When a rearranged form of amorphous SiO2 with OH, after adsorbing 1.4 HF per nm² (1.45 nm² cell) is calculated with rev-vdW-DF2//r²SCAN+rVV10 (remark: a rebuilt layer, which a real surface needn't reach; one patch of a glass that a learned potential made), the vacuum level shift relative to the unmodified surface, referenced to the electrostatic potential deep in the slab is 0.74 eV.
When an O atom (bonded to 3 Ga; 3.12 Å from the defect) at an O vacancy (charge 0; the missing O was bonded to 3 Ga; nearest metals Ga at 1.5 Å, Ga at 1.6 Å, Ga at 2.3 Å, In at 3.5 Å and Ga at 3.7 Å) in amorphous In-Ga oxide (In:Ga = 1:5) is calculated with LAK on r²SCAN geometries (remark: such values missed their lab check; a learned potential made the glass), the C_Q(¹⁷O) is 5.68 MHz.
We ran r²SCAN-D4/SMD//B3LYP-D4 on the aqueous cleavage of the Si-N bond of the silicon-rich nitride cluster model Si(SiH₃)₂(NH₂)-NHSiH₃ by H₃PO₄ (3 additional explicit water molecules, 1 M etchant, associative mechanism) (remark: this method missed its lab check; rough, as its top isn't a saddle; ωB97M-V's Si-N barriers are far below those from measured etch rates) and found that its overall free-energy barrier ΔG‡ (25 °C, largest climb from the reactants or any earlier minimum) is 21.2 kJ/mol and its log10(k_Eyring/s⁻¹) per bond at 25 °C with 1 mol/L etchant is 9.1.
When the aqueous reaction SiF₃-N(SiH₃)₂ + OH⁻ (Si–N scission, SiN_x cluster model) (6 additional explicit water molecules, 1 M etchant, associative mechanism) is calculated with ωB97M-V/C-PCM//B3LYP-D4 (remark: this method missed its lab check; ωB97M-V's Si-N barriers are far below those from measured etch rates), the overall free-energy barrier ΔG‡ (25 °C, largest climb from the reactants or any earlier minimum) is 85.8 kJ/mol and the log10(k_Eyring/s⁻¹) per bond at 25 °C with 1 mol/L etchant is -2.2.
When the mean spectrum of 8 random O atoms in non-crystalline In₂O₃ (no defects, quench #6, broadening = 1 eV, energy calibrated to expt. ZnO peak) is calculated with r²SCAN with half a core hole (remark: not checked against measurements; a learned potential made the glass), the σ_peak (O K-edge absorption, 1st of 2 peaks) is 1.18 Mb and the O K-edge absorption cross section at the 2nd of 2 peaks is 0.84 Mb.
When a WSe₂ 6-layer with stacking sequence AbA/BcB/CaC/BcB/CaC/BcB (stacking listed bottom to top, anions in uppercase) is calculated with r²SCAN+rVV10, the vdW gap d_vdW between layers 1 and 2 from the bottom (atomic plane to atomic plane) is 3.276 Å, the vdW gap d_vdW between layers 2 and 3 from the bottom (atomic plane to atomic plane) is 3.265 Å, the vdW gap d_vdW between layers 3 and 4 from the bottom (atomic plane to atomic plane) is 3.266 Å, the vdW gap d_vdW between layers 4 and 5 from the bottom (atomic plane to atomic plane) is 3.266 Å and the vdW gap d_vdW between layers 5 and 6 from the bottom (atomic plane to atomic plane) is 3.274 Å.
When the Ti_Si–Cᵢ complex in 4H-SiC (4H polytype, charge -1, spin 1/2, on the quasi-cubic site of Si, about Cs symmetry, nucleus: Ti with 5 C at 1.91 to 2.09 Å, part of the defect, 1.91 Å from the atom with the most spin) is calculated with HSE06, the Voronoi spin population of the atom is 0.125 electrons, the s-orbital spin population in the atom's PAW sphere is 0.001 electrons, the local p-channel spin population (PAW-sphere projection) is 0.001 electrons and the d-orbital spin population in the atom's PAW sphere is 0.120 electrons.
When the reaction Co(CH3CH(CH3)NC(CH2)NCH(CH3)CH3)(iPr-amd)* → Co(iPr-amd)* + CH3CH(CH3)NC(CH2)NCH(CH3)CH3* on Co/Si-terminated CoSi2(110) (iPr-amd: N,N'-diisopropylacetamidinate) is calculated with optB88-vdW//rev-vdW-DF2 (remark: this method puts whole depositions too far uphill), the energy change of the surface reaction, each species adsorbed on its own is -2.30 eV.
We ran RPBE ΔSCF on r²SCAN+rVV10 geometries on a C atom (bonded to 2 H, N and C; one of 4 alike) of intact adsorbed Zr(NEtMe)4 on clean Cu(111) (surface concentration Γ = 0.67 nm⁻²) (remark: its lab check passed, but had no case like this) and found that its C 1s core-level binding energy relative to E_F (calibrated against one experimental peak) is 285.59 eV.
When w-Al₀.₇₅Sc₀.₂₅N with 6.25% Hf and 2.08% compensating vacancies on the cation sublattice ((0001) thin film, in-plane biaxial strain -3%, one Al₃₂Sc₁₂Hf₃N₄₈ quasirandom supercell, homogeneous ferroelectric switching along the path through the planar h-BN-like configuration) is calculated with r²SCAN (remark: not checked against measurements), the ΔE_sw (switching barrier) is 395.6 meV per formula unit, the energy of the switched state relative to the initial state, with the dopant sites unchanged is 9.8 meV per formula unit and the half the switched polarization along c is 119.8 μC/cm².
When an In atom (neighbours O at 2.13, 2.14, 2.15, 2.16 and 2.25 Å; nearest metal In at 3.18 Å; 4.89 Å from the defect) at an O vacancy with one H 2.7 Å away (charge 0; as H on metal; the missing O was bonded to 1 In, 1 Ga and 1 Zn; the metals nearest to the vacant site are In at 2.0 Å, Zn at 2.1 Å, Zn at 2.3 Å, Zn at 3.1 Å and In at 3.2 Å) in non-crystalline InGaZnO₄ is calculated with r²SCAN (remark: a learned potential made the glass; the structure isn't a minimum in HSE06; it may ionize in a larger cell; this form is never the stable one in HSE06), the s-orbital spin population in the atom's PAW sphere is 0.010 electrons, the l = 1 projected spin population in the atom's PAW augmentation sphere is 0.003 electrons and the d-orbital spin population in the atom's PAW sphere is 0.001 electrons.
We ran B2GP-PLYP-D3(BJ)//ωB97X-D3(BJ) on the gas-phase dissociative electron attachment e⁻ + TeH(NHtBu) → TeH + NHtBu⁻ (remark: not checked against measurements) and found that its thermochemical threshold at 0 K is 1.22 eV.
When C on O's site next to N on O's site in HfO2 (Pca21) (charge 0, spin 1/2, on the O site with 4 Hf at a mean 2.18 Å and the O site with 4 Hf at a mean 2.18 Å, about C1 symmetry, nucleus: O with 3 Hf at 2.01 to 2.26 Å, 2.59 Å from the atom with the most spin) is calculated with PBEsol on HSE06 geometries (remark: the electron may be partly the host's own), the ¹⁷O A_iso is -7.86 MHz, the anisotropic part b of the ¹⁷O hyperfine interaction (A∥ = a_iso + 2b) is -4.24 MHz, the ¹⁷O quadrupole coupling constant is 1.57 MHz and the Voronoi spin population of the atom is 0.032 electrons.
When an O atom (bonded to 3 Ga; 3.21 Å from the defect) at an O vacancy (charge +2; the missing O was bonded to 2 In and 1 Ga; nearest metals Ga at 2.1 Å, In at 2.2 Å, In at 2.4 Å, Ga at 2.9 Å and Ga at 3.4 Å) in amorphous indium-gallium oxide (1:2 In:Ga) is calculated with r²SCAN (remark: not checked against measurements; a learned potential made the glass; without the cell's charged background, about 0.2 eV higher per unit of positive charge; with the core hole its sign may differ), the ΔE_B(O 1s, initial state) with respect to the pristine-film O average is 0.19 eV and the initial-state O 1s core-level binding energy shift relative to the same atom in the defect-free structure is -0.04 eV.
We ran harmonic transition-state theory on optB88-vdW//rev-vdW-DF2 on the reaction Ir(C2H4)2(Cp)* → Ir(cyclo[CCHCHCHCH])(C2H4)2* + H* on Ir(111) precovered with 1.2 (Cp) per nm² (simulation cell of 1.61 nm² in the surface plane) (remark: the same calculation in rev-vdW-DF2 missed its lab check on clean surfaces' barriers; may be too fast, as any rise to the separated fragments isn't counted) and found that its log10 of the rate constant of the forward reaction in s⁻¹ at 200 °C is 9.6, its log10 of the rate constant of the forward reaction in s⁻¹ at 300 °C is 10.1 and its log10 of the rate constant of the forward reaction in s⁻¹ at 400 °C is 10.4.
We ran r²SCAN on an extra Ge atom in amorphous Ir45Ta55 (relaxed from the largest voids, mean over sites) (remark: a learned potential made the glass) and found that its Bader charge of Ge at the transition state of the easiest hop is -0.34 e, its QTAIM atomic volume of Ge at the saddle point of the hop with the smallest migration barrier is 15.1 Å3, its magnetic moment of Ge at the easiest hop's saddle is 0 μ_B and its distance from Ge to its nearest atom at the easiest hop's saddle is 2.41 Å.
We ran RPBE on the (213̄1) twin boundary in A3 Ti (remark: not checked against measurements; may depend on the cell's size; the boundary is a wide layer) and found that its work of separation of the interface is 3.10 J/m^2.
We ran PBEsol on Ta₄Pd₃Te₁₆ (C2/m, no. 12) (r2SCAN-relaxed structure, b < c < a) (remark: without dispersion, so weakly bound layers or chains may lie too far apart) and found that its Fermi velocity averaged over the Fermi surface is 3.27 ×10⁵ m/s.
We ran RPBE on rescaled PBEsol geometries on the (775) facet of Co (Fm3̄m, no. 225) (unreconstructed (111) vicinal) (remark: not checked against measurements) and found that its surface energy per unit area is 1.99 J/m^2. In experiments on Co (Fm-3m), the mean surface energy is 1.95 J/m² (solid-vapour, near melting point).
We ran r²SCAN+rVV10//rev-vdW-DF2 on Ni(CH₃CH(CH₃)NC(CH₃)NC(CH₃)CH₃) adsorbed on Al-terminated NiAl(100) (remark: the same calculation in rev-vdW-DF2 missed its lab check) and found that its formation energy relative to Ni(s), CH₄(g), NH₃(g) and H₂(g) is 5.32 eV.
When K on Al's site in Al (Fm-3m) is calculated with PBEsol on r²SCAN geometries (remark: not checked against measurements), the E_sol(K) vs. bulk K is 2.81 eV.
When Si–Si scission by NH₂O⁻(aq) at Si(OH)-Si in a Si(111) cluster model (corner site, H-terminated Si10 cage) (3 additional explicit water molecules, 1 M etchant, associative mechanism) is calculated with PBE0-D3(BJ)/SMD//B3LYP-D4 (remark: this method missed its lab check; the change with temperature is unreliable), the log10(k_Eyring/s⁻¹) per bond at 80 °C with 1 mol/L etchant is 4.9.
When the O_N–Sn_Ga complex in GaN (charge 0, Cs symmetry, local vibrational mode: the only one, in a phonon gap) is calculated with HSE06 at r²SCAN's lattice (remark: its lab check passed, but had no case like this), the harmonic vibrational frequency is 357 1/cm.
When the Siᵢ defect in cubic Sc₂O₃ is calculated with r²SCAN with HSE06 band edges (remark: a lower state may be missing; a charge may not be stable; the host's gap may be too narrow; the carriers probably lie mostly on the host's atoms), the charge-state transition level (1+/2+) referenced to the VBM is 4.41 eV and the charge-state transition level (1+/2+) under the CBM is 1.28 eV.
When the gas-phase dissociation Sc(NH2)(NEtMe)2 → Sc(NEtMe)2 + NH2 is calculated with ωB97M-V//ωB97X-D3(BJ) (remark: not checked against measurements), the BDE(0 K) is 4.38 eV.
When Co on C's site in C (Fd-3m) (net spin 2 μB at charge -1 and 3 μB at charge -2) is calculated with HSE06 (remark: such barriers missed their lab check, and real ones can be far lower), the classical barrier for electron capture at charge state -1 (configuration-coordinate diagram) is 0.35 eV and the nonradiative electron capture barrier in the Marcus approximation, charge state -1 before capture is 0.34 eV.
We ran DD-r²SCAN on the Nb_Ga defect in GaP (ground-state structure at each charge state q) (remark: not checked against measurements) and found that its relaxation volume of the defect with charge +1, electron chemical potential at the VBM is 8.8 Å3, its trace of the relaxation volume tensor for q = +1, E_F at the CBM is 6.0 Å3, its minimum dE_f/dε over defect orientations for biaxial tensile strain in the (001) plane, q = +1, E_F at the VBM is -69 meV/%, its biaxial strain coefficient of the defect formation energy ((001) plane, tensile positive), highest value over all orientations, charge state +1, Fermi energy at the valence-band edge is -33 meV/%, its dE_f/dε for uniaxial stress ∥ [110] (ε > 0 in tension, q = +1, E_F = E_VBM, min. over orientations) is -34 meV/% and its max. dE_f/dε over orientations (uniaxial stress ∥ [110], tensile ε > 0, q = +1, E_F = E_VBM) is -16 meV/%.
We ran r²SCAN+rVV10 on the short-circuited IrO₂(100)/Pca2_1-Hf₀.₅Zr₀.₅O₂(001)/IrO₂(100) heterostructure with each electrode terminated by its O plane (8 cation planes thick, ordered alloy, rutile IrO2 strained to fit the film, abrupt single-domain model, polarization counted from cubic fluorite, with 1/2 O removed and 1/2 F added for each outermost cation at its top interface, polarized away from the top interface) (remark: not checked against measurements; the reference film became distorted at an interface) and found that its electron barrier shift ΔΦ_e at the upper interface (nonstoichiometric minus stoichiometric) is -0.76 eV.
When a surface Ta atom (bonded to 5 N and H, and to C of the adsorbate; 0.7 Å below the adsorbate-free surface's top heavy atom; one of 2 alike) beside intact adsorbed InMe3 on clean, distorted cubic TaN(100) surface (surface concentration Γ = 0.65 nm⁻²) is calculated with r²SCAN ΔSCF on r²SCAN+rVV10 geometries (remark: its lab check passed, but had no case like this; the thin slab distorts; the surface is metastable, as it has a lower form; the slab is probably too thin, so it may be 0.4 eV off; at best metastable, as a reacted form is lower), the ΔBE(Ta 4f7/2) vs. the substrate peak is -0.05 eV, the initial-state contribution to the Ta 4f7/2 core-level shift relative to the substrate peak is -0.12 eV and the final-state term of ΔE_B(Ta 4f7/2) relative to the substrate peak is 0.07 eV.
We ran LAK on r²SCAN geometries on an O atom (bonded to 3 Ga; 2.81 Å from the defect) at an O vacancy (charge 0; the missing O was bonded to 3 Ga; nearest metals Ga at 1.4 Å, Ga at 1.6 Å, Ga at 2.6 Å, Ga at 3.3 Å and Ga at 3.3 Å) in amorphous gallium-zinc oxide (5:1 Ga:Zn) (remark: such values missed their lab check; a learned potential made the glass; includes a lasting rearrangement of the glass) and found that its C_Q(¹⁷O) is 5.57 MHz.
When the gas-phase dissociative ionization e⁻ + PdCpH → PdH + Cp⁺ + 2 e⁻ is calculated with CCSD(T)//ωB97X-D3(BJ) (remark: not checked against measurements), the thermochemical threshold at 0 K is 10.62 eV.
When an O atom (bonded to 2 Ga and 1 Zn; 3.51 Å from the defect) at an O vacancy (charge 0; the missing O was bonded to 3 Ga; nearest metals Ga at 1.6 Å, Ga at 1.7 Å, Zn at 3.4 Å, Zn at 3.4 Å and Ga at 3.5 Å) in amorphous Ga-Zn oxide (Ga:Zn = 2:1) is calculated with r²SCAN (remark: such values missed their lab check; a learned potential made the glass; includes a lasting rearrangement of the glass), the C_Q(¹⁷O) is 5.68 MHz and the EFG tensor asymmetry is 0.67.